DFT results

[MS2] Mg2Mn2S3Se [Cm, monoclinic], [001] axis strained uniaxially by +3%: maximum local spin moment = 4.353 μB
[HISS] Ni6AlGaSi4 [P6/mmm, hexagonal]: density of states within about 0.4 eV of the Fermi energy = 0.222 states/eV per atom